DFT results

BiSbSe4 [C2/m] by r²SCAN+rVV10 => calculated minimum direct band gap 0.86 eV
hafnium tetrafluoride [I4/mmm] by r²SCAN+rVV10 => calculated minimum direct band gap 5.95 eV
BFeMnO4 [Pnma] by r²SCAN+U => calculated minimum direct band gap 1.22 eV
Ca5P3 [Pnma] by DFT-HSE06 => calculated minimum direct band gap 0.35 eV
CuMgCrTe3 [C2/m] by r²SCAN+rVV10 => calculated minimum direct band gap 0.43 eV
Sc2Ga3N5 [P63mc] by DFT-r2SCAN => calculated minimum direct band gap 2.19 eV
hexagonal antiperovskite Ba3NSb [P63/mmc] by DFT-HSE06 => calculated minimum direct band gap 1.48 eV
GdI5RuY3 [P42/nnm] by DFT-HSE06 => calculated minimum direct band gap 0.62 eV
Ga2MnO6Sr [C2/c] by r²SCAN+U => calculated minimum direct band gap 2.49 eV
tP4-B2CO by DFT-HSE06 => calculated minimum direct band gap 3.77 eV
GeLi2Mn2O5 [Cmc21] by DFT-HSE06 => calculated minimum direct band gap 2.21 eV
MgGe2Se5 [P2221] by r²SCAN+rVV10 => calculated minimum direct band gap 2.06 eV